Simulation summary

Formula; Space group; Theory; Computed band gap [eV]
tungsten(VI) sulfide (WS3); Pm-3m; HSE06; 0.0